D022 VPd3, Mo(V) defect, 20% Mo-doped | DFT (r2SCAN) | cell length a 3.859 Å | unit cell dimension c 7.822 Å | average nearest-neighbor distance at the 12-coordinate dopant site 2.740 Å | change in cell volume per atom 0.664 %
Hf3TiBi2P2 (P3m1, no. 156) | PBEsol+DMFT | largest paramagnetic-state d-shell local moment at long times 0.062 μB | largest instantaneous d-shell magnetic moment 1.654 μB